Computed values

| Compound | Symmetry | Case | Theory | Single-atom (Einstein) wavenumber (stiffest axis, with all other atoms held) [cm-1] | Single-atom (Einstein) wavenumber (middle axis, with all other atoms held) [cm-1] | Single-atom (Einstein) wavenumber (softest axis, with all other atoms held) [cm-1] |
|---|---|---|---|---|---|---|
| zinc-blende InP | F-43m | O on P's site, charge +1, Td symmetry, atom: the defect's O, with 4 In as neighbours | r²SCAN | 271 | 270 | 270 |